Calculated properties

1. orthorhombic LaYO3 (100) covered by tetragonal Ba2SnO4 (001): r²SCAN+rVV10 with HSE06 band edges valence offset (film less substrate) 0.395 eV, conduction offset (film less substrate) -1.54 eV